{"compound": "Au4Ga2Sn", "space_group": "Cmmm", "method": "DFT (r2SCAN)", "bare intraband plasma frequency ħω_p [eV]": 6.80, "minimum unscreened plasma energy over polarizations [eV]": 6.63, "lowest plasmon frequency [eV]": 10.99, "Q_LSP (−ε′/ε″) at 633 nm": 1.3, "solar absorptance αs (opaque) [%]": 21, "T_vis of a 10 nm film [%]": 20}
{"compound": "NaCu2NpCl8", "space_group": "P-1", "method": "r2SCAN+rVV10", "calculated bandgap energy [eV]": 0.29}
{"compound": "Bi3O4F", "space_group": "P2/c", "method": "hybrid DFT (HSE06)", "calculated direct gap Eg^dir [eV]": 3.60, "calculated band gap with SOC [eV]": 3.18, "calculated smallest direct gap including spin–orbit coupling (SOC) [eV]": 3.43}
{"compound": "PoF4", "space_group": "I4_1/amd", "method": "r2SCAN shifted to the HSE06 gap", "long-wavelength refractive index": 1.79, "electronic dielectric constant": 3.19, "real refractive index (589 nm)": 1.82, "optical anisotropy Δn in the long-wavelength limit": 0.035, "birefringence Δn at 589 nm": 0.038, "Abbe number": 36}
{"compound": "BaMn2F6", "space_group": "P-31m", "method": "r2SCAN+U", "magnitude of the Mn quadrupole coupling constant [MHz]": 7.18, "Mn NQR frequency ν_NQR (highest line) [MHz]": 2.15, "electric field gradient Vzz at F [×10²¹ V/m²]": -3.39, "(Vxx − Vyy)/Vzz at the F site": 0.44}
{"compound": "CdI2-type TiCl2", "space_group": "P-3m1", "method": "r2SCAN+U+rVV10", "Néel temperature [K]": 19, "magnetic transition temperature (MFA) [K]": 70, "paramagnetic Curie temperature θp [K]": -178, "experiment": "Néel temperature = 103.15 K"}
{"compound": "Mg3BiN", "space_group": "Pm-3m", "method": "DFT (r2SCAN)", "energy separation between the two highest valence bands [eV]": 0.00}
{"compound": "CaGa", "space_group": "I4/mmm", "method": "DFT (r2SCAN)", "ε′(633 nm)": -9.2, "absorptive part ε2 of the complex permittivity for 633 nm light": 19}